DFT results

According to rev-vdW-DF2, cyclo[CH2CH2CH2CH2CH2CH] adsorbed on Al-terminated γ-TiAl(110) has a shortest interfacial C–Al bond, adsorbate C to surface Al of 2.03 angstrom and a C–C bond length in the adsorbate of 1.53 angstrom.
At the PBEsol at r2SCAN's lattice level, a nearest-neighbor Ca_{Zr}–H_{i} pair in monoclinic zirconia (charge -1, C1 symmetry, local vibrational mode: the highest of 2, mainly a stretch of O-H) (remark: rough, as the stretch pulls hard on its neighbours) shows a vibrational frequency in the harmonic approximation of 2872 1/cm.
At the r2SCAN+rVV10 level, the band of the Hf-Cl stretch of Cl bonded to Hf (one mode per cell) at the reacting site after the step HfCl4 → HfCl3* + Cl* on bare α-quartz SiO2(0001), closed by siloxane bridges (1.4 nm² cell) (remark: the product may have lower forms) shows an average length of the stretching bonds of 2.305 angstrom and a Cartesian spring constant between the bonded atoms along the internuclear axis of 15.1 eV/Å².
According to rev-vdW-DF2 on r2SCAN+rVV10 geometries, one triplet O2 molecule in amorphous SiBCN containing 8 atomic percent hydrogen (modeled as Si28B24N54C8H10) (at one cell's bottleneck, in a ring of 2 Si, 5 B, 2 C and 5 N atoms, centred 1.31 Å from the nearest atom of the undisturbed glass, closest contact O to H 1.96 Å) (remark: not checked against measurements; the glass is a bond-switching model; the search can miss sites where the gas takes an electron or reacts; for the intact gas, which may also react with the glass) has an energy barrier for permeation from the gas phase to the highest saddle point on the most favourable path through the glass of 1.44 eV and a migration energy Em (deepest site to the peak of the lowest-barrier path across the glass) of 1.78 eV.
According to optB88-vdW//rev-vdW-DF2, BHI2 adsorbed on the Mo (321) facet (remark: the same calculation in rev-vdW-DF2 missed its lab check; some starts fell apart, so it may be short-lived) has a binding energy to the surface (negative if bound) of -1.42 eV and a ΔEf (vs. HI(g), BH3(g), H2(g)) of -2.68 eV.
According to r²SCAN, β-Ga2O3 (space group C2/m) doped with 6.3×10²⁰ cm⁻³ Mo substituting for 1.67% of the Ga (periodic array of neutral dopants, site beside 6 O, at the undoped r2SCAN lattice, no spin-orbit coupling) (remark: not checked against measurements) has a calculated mean energy of the lowest majority-spin Mo d level in the gap (above the valence band edge) of 2.27 eV, a calculated bottom of the lowest majority-spin Mo d level in the gap (above the valence band edge) of 2.27 eV, a calculated top of the lowest majority-spin Mo d level in the gap (above the valence band edge) of 2.27 eV, a filling of the lowest majority-spin Mo d level in the gap of 100 % and a share on Mo of the lowest majority-spin Mo d level in the gap of 82 %.
According to r2SCAN-D4/SMD//B3LYP-D4, the aqueous cleavage of the Ge-H bond of Ge(GeH3)3-H (a cluster model of germanium) by OH⁻ (3 further explicit waters, etchant at 1 mol/L, direct path with no adduct) (remark: this method missed its lab check; rough, as its top isn't a saddle; ωB97M-V's barriers for Ge and SiGe are far above those from measured etch rates) has a Gibbs free energy barrier at 25 °C (largest rise from the reactants or any preceding minimum) of 126.8 kJ/mol and a lg(k/s⁻¹) per bond from Eyring theory at 25 °C and c(etchant) = 1 mol/L of -9.4.
At the ωB97X-D3(BJ) level, gaseous furan shows an energy of zero-point vibrations of 1.926 eV.
According to PBE0-D3(BJ), gaseous SiI3OC(CH3)(CHC(CH3)(O)) has a molecular dipole of 8.38 D, a HOMO energy of -6.39 eV, a calculated HOMO–LUMO energy gap of 3.56 eV, an E_ZPE of 307.4 kJ/mol and a standard molar entropy at 298 K of 533 J/(mol K).
According to HSE, interstitial-type H defect near the interface of a monoclinic HfO2(001) layer on non-crystalline SiO2 (0.9 Å into the amorphous SiO2 from interface 1, bonded to 1 O at charge +1, bonded to 1 Si at charge -1, Fermi level at the VBM of monoclinic HfO2, against H2 molecules) (remark: one site in one model; not checked against measurements) has a formation energy for a defect charge of +1 of -3.68 eV and a formation energy for a defect charge of -1 of 5.00 eV.
At the ωB97M-V/SMD//B3LYP-D4 level, the fourth transition state in the aqueous cleavage of the Si-N bond of SiF3-NHSiH3 (a cluster model of silicon nitride) by HF (3 further explicit waters, etchant at 1 mol/L, associative path; at this point: Si-N breaks and H transfer) shows a Wiberg bond index of the Si–N bond to the leaving group of 0.03, a central Si atomic charge (IAO) of 2.05 e and an IAO partial charge of the leaving nitrogen atom of -1.03 e.
At the transition-state theory on rev-vdW-DF2//r2SCAN+rVV10 level, the etch step (*Si)Ge(OH)3 + HF(g) → *SiH + GeF(OH)3(g) (HF breaking the last Ge-Si back bond) on Si(111) with a single hydrogen atom chemisorbed on each first-layer silicon atom (1.15 nm² cell) (remark: r2SCAN+rVV10 missed its lab check on barriers) shows a log10 of the elementary-step rate per free surface site in s⁻¹ from the gas at p = 1 Torr and T = 25 °C of -20.0, a log10 of the elementary-step rate per free surface site in s⁻¹ from the gas at p = 1 Torr and T = 250 °C of -10.7, a log10 of the elementary-step rate per free surface site in s⁻¹ from the gas at p = 1 Torr and T = 600 °C of -5.6, a log base 10 of the per-second reaction rate constant of the adsorbed species at 25 °C of -18.7, a log base 10 of the per-second reaction rate constant of the adsorbed species at 250 °C of -5.6 and a log base 10 of the per-second reaction rate constant of the adsorbed species at 600 °C of 1.5.
At the transition-state theory on rev-vdW-DF2//r2SCAN+rVV10 level, the reaction Ru(CO)3(tmm·H)* + H2 → RuH(CO)3* + tmm·H2 on β-Si3N4(0001) with 6.0 OH and 6.0 NH per nm², carrying the product of O-H* + Ru(tmm)(CO)3 → O-Ru(CO)3(tmm·H)* (1.50 nm² cell, gas at 10 Pa) (remark: not checked against measurements; the slab has a lower form; with estimated vibrations) shows a decadic logarithm of the rate coefficient in s⁻¹ for reaction out of the adsorbed state at 250 °C of -0.8.
At the HSE06 (partly with r2SCAN force constants) + T-matrix and Boltzmann transport level, Si_{i} in C (carbon) in Fd-3m (neutral, 2 unpaired electrons, 1e20 defects/cm³) (remark: the same calculation in r2SCAN missed its lab check; leaves out scattering by the defect's spin or reorientation; from a small supercell, whose images affect the defect strongly) shows a mean inverse phonon lifetime at 4 THz from defect-induced force-constant changes alone of 0.67 ns⁻¹, a mean inverse phonon lifetime at 6 THz from defect-induced force-constant changes alone of 4.0 ns⁻¹, a mean inverse phonon lifetime at 8 THz from defect-induced force-constant changes alone of 82 ns⁻¹, a mean inverse phonon lifetime at 12 THz from defect-induced force-constant changes alone of 110 ns⁻¹, a mean inverse phonon lifetime at 16 THz from defect-induced force-constant changes alone of 200 ns⁻¹ and a mean inverse phonon lifetime at 24 THz from defect-induced force-constant changes alone of 140 ns⁻¹.
At the G0W0 from r2SCAN + r2SCAN relaxation energies level, Au_{Al} in AlAs (aluminum arsenide) (remark: spin-orbit coupling matters here, and is left out; less sure for a partly filled d or f shell; not converged with the cell's size; not checked against measurements) shows a (-2/-1) double acceptor level above the valence band of 1.54 eV.
According to HSE06 on r2SCAN geometries, an O vacancy holding two H (charge +1; as two H on metals; the missing O was bonded to 1 Ga and 2 Zn; nearest metals Zn at 1.8 Å, Ga at 2.2 Å, Zn at 2.5 Å, Zn at 3.3 Å and Ga at 3.7 Å) in reduced-density amorphous InGaZnO4 (ρ = 5.53 g cm⁻³) (remark: not checked against measurements; a learned potential made the glass; the structure isn't a minimum in HSE06; this form is never the stable one in HSE06) has an rms width of the whole ESR spectrum from In, Ga and H hyperfine coupling of 12.4 mT, an rms width of the whole ESR spectrum from In, Ga and H hyperfine coupling with the dominant nucleus omitted of 6.7 mT and a participation ratio (PR) of the spin density as a fraction of a roughly 170-atom cell of 0.057.
According to transition-state theory on optB88-vdW//r2SCAN+rVV10, the reaction [CH3S]* + HfCp(NMe2)3 → NMe2* + [CH3S]Hf(C5H5)(NMe2)2 (HfCp(NMe2)3 = (cyclopentadienyl)tris(dimethylamido)hafnium) at a full inhibitor layer of methanethiol (bound by MeSH + OH* → CH3S* + H2O; 3.3 per nm²) on amorphous HfO2 film surface with an areal OH density of 6.7/nm² (1.19 nm² cell, gas at 10 Pa) (remark: not checked against measurements; from a constrained structure, not a true saddle; one patch of a glass that a learned potential made; the true top may be higher; with estimated vibrations) has an Arrhenius parameter Ea for the rate constant from the adsorbed state at 250 °C of 0.68 eV, a decadic logarithm of the rate coefficient in s⁻¹ for reaction out of the adsorbed state at 250 °C of 1.5, a decadic logarithm of the reverse reaction rate constant, k in s⁻¹, at 250 °C of 7.5 and a log10 γ (γ = reaction probability per collision) at 250 °C of -6.6.
At the HISS level, a •N≡Ga3 center near the interface of SiO2 on GaN(1-100) (0.7 Å into the GaN from interface 2, total charge 0, reaction: N• + H2 → N-H + H) (remark: one path at one site in one model; not checked against measurements) shows a forward reaction barrier of 0.30 eV, a reverse activation energy of 0.76 eV and a reaction energy (negative = exothermic) of -0.47 eV.
According to B3LYP-D4/C-PCM with no outer waters, the aqueous [Pd(NH3)3(H2O)]²⁺ ion (square planar, singlet) has a shortest bond length from Pd to ammonia of 2.030 Å, a longest bond length from Pd to ammonia of 2.059 Å and a Pd–O distance to the aqua ligand of 2.097 angstrom.
At the ωB97M-V//ωB97X-D3(BJ) level, electron-impact cracking of AsH(NH2) gas to AsH⁺ + NH2 + 2e⁻ (remark: not checked against measurements) shows a thermochemical threshold Eth(0 K) of 12.20 eV.
According to a collision-limit estimate on ωB97M-V//PBE0-D3(BJ), the gas-phase reaction GeMe(NH2)3 → Ge(NH2)3 + Me (remark: not checked against measurements) has a maximum possible log10 k∞ at 200 °C, k∞ in s⁻¹ of -17.6, a maximum possible log10 k∞ at 300 °C, k∞ in s⁻¹ of -11.3 and a maximum possible log10 k∞ at 400 °C, k∞ in s⁻¹ of -7.0.
At the PBEsol + non-self-consistent spin-orbit coupling on rescaled r2SCAN geometries level, a free-standing 0.72 nm thick (0001) film of TaN in P-6m2 (5 atomic layers, both faces Ta-terminated, with 6.7 O atoms/nm² adsorbed in an ordered layer on the top face, 300 K, current along [1-100]) (remark: not checked against measurements; a slightly lower magnetic state may exist) shows a Sharvin conductance per width GSh/W at a Fermi-level offset of -0.2 eV of 7.44 G₀/nm, a Sharvin conductance per width GSh/W at a Fermi-level offset of -0.1 eV of 7.30 G₀/nm, a Sharvin conductance per width GSh/W at a Fermi-level offset of +0.1 eV of 6.21 G₀/nm and a Sharvin conductance per width GSh/W at a Fermi-level offset of +0.2 eV of 5.11 G₀/nm.
According to r2SCAN+rVV10, the reaction Ru(tmm)(CO)3 → Ru(tmm)(CO)2* + CO* (Ru(tmm)(CO)3 = tricarbonyl(trimethylenemethane)ruthenium) at a full inhibitor layer of 1-hexyne (bound by BuCCH → C6H9* + ½ H2; 5.6 per nm²) on clean (100)-oriented TiN surface (1.78 nm² cell) (remark: a spectator ligand has slipped on or left its metal; an unconfirmed saddle; the inhibitors move aside, over an unknown barrier) has a reacting Ru–C bond distance at the saddle point of 2.80 angstrom and a reacting C–Ti bond distance at the saddle point of 3.33 angstrom.
At the GGA-PBEsol level, monoclinic (P21/c) Hf0.5Zr0.5O2 with Dy on 12.5% of the cation sites and compensating vacancies on 3.12% of the O sites (stress-free, one quasi-random Hf14Zr14Dy4O62 cell) (remark: not checked against measurements) shows a ΔE relative to the polar Pca2_1 phase of -28.2 meV per formula unit.